Calculations on CsYZnSe3 in Cmcm, no. 63 (absolute temperature 600 K) with r2SCAN+rVV10 yield a cutoff frequency for 50% of the phonon heat transport of 45 cm-1 and a cutoff frequency for 90% of the phonon heat transport of 137 cm-1.
With r2SCAN, we obtain for Li4FeN2 in P-1 (at 300 K) a 50% thermal conductivity accumulation frequency at 100 nm grain size of 78 cm-1 and a 90% thermal conductivity accumulation frequency at 100 nm grain size of 211 cm-1.
With r2SCAN, we obtain for chalcopyrite ZnGeP2 a Kurtz–Perry effective second-harmonic generation coefficient d_KP of 70.3 pm/V, a largest nonlinear optical coefficient d with fundamental and second harmonic polarised in the same direction of 96.0 pm/V and a Miller coefficient of 0.080 pm/V.
With r2SCAN+U, we obtain for CaCrF4 in I4/mcm a maximum phonon frequency of 573 cm-1, a highest Γ-point LO phonon wavenumber of 571 cm-1, an average phonon frequency ⟨ω⟩ of 266 cm-1, a Debye temperature θ_D from the average phonon frequency of 510 K, a max. phononic bandgap width of 0 cm-1 and a phonon zero-point energy E_ZP of 49.5 meV per atom.
Calculations on Zn2Ni3O8 in P6_3mc, no. 186 (absolute temperature 600 K) with r2SCAN+U yield a lattice thermal conductivity of 6.7 W/mK, an isotope-pure lattice thermal conductivity (LTC) of 6.8 W/mK, a lattice thermal conductivity including grain-boundary scattering (100 nm grains) of 4.8 W/mK, a lattice contribution to the thermal diffusivity of 1.7 mm²/s, a constant-volume heat capacity of 3.88 MJ/(m³ K) and a heat-capacity-weighted mean anharmonic linewidth relative to frequency (%) of 1.9.
With r2SCAN, we obtain for Cu2MgSnS4 in I-42m (at 300 K) a lattice thermal conductivity along the a axis within a single 100 nm grain of 2.8 W/mK, an intragranular κ_lat along the b axis (grain size 100 nm) of 2.8 W/mK and a lattice thermal conductivity along the c axis within a single 100 nm grain of 2.3 W/mK.
With r2SCAN, we obtain for In 3d core electrons in chalcopyrite AgInSe2 (reference: indium, in space group 139) an E_B measured from E_VBM of 444.36 eV, a BE shift of 0.46 eV, an initial-state core-level shift of -0.27 eV and a final-state contribution to the core-level shift of 0.73 eV.
Calculations on n-type conduction in GaVO4 in C2/m, no. 12 with r2SCAN with spin–orbit coupling yield a Seebeck coefficient α for a doping density of 1e+18/cm³ at 300 K of -788 uV/K, a Seebeck coefficient α for a doping density of 1e+19/cm³ at 300 K of -590 uV/K, a Seebeck coefficient α for a doping density of 1e+20/cm³ at 300 K of -392 uV/K and a Seebeck coefficient α for a doping density of 1e+21/cm³ at 300 K of -197 uV/K.
Calculations on electrons in InO(OH) in Pmn21 with r2SCAN with spin–orbit coupling yield a (S²σ/τ)_max at T = 300 K of 2.1 ×10¹⁰ W/(m K² s), a (S²σ/τ)_max at T = 600 K of 5.9 ×10¹⁰ W/(m K² s) and a (S²σ/τ)_max at T = 900 K of 11 ×10¹⁰ W/(m K² s).
With r2SCAN+U, we obtain for Zn2Mn3O8 in C2/m, no. 12 a hull distance of 10 meV per atom and a ρ of 5.29 g/cm³. As measured, Zn2Mn3O8 (ordered spinel) has a density of 5.06 g/cm³ (X-ray density).
With r2SCAN+U and HSE06, we obtain for Fe-1212 (Sr2YCu2FeO7) in Ima2, no. 46 an ω_LO,max of 708 cm-1.
Calculations on BeZnSi2As4 in I-4, no. 82 with r2SCAN yield a maximum Pockels coefficient r_max of 1.76 pm/V, a max. electro-optic FOM (n³r) of 58.3 pm/V and a max. EO figure of merit n³r/ε_r (ε_r parallel to the field) of 5.03 pm/V.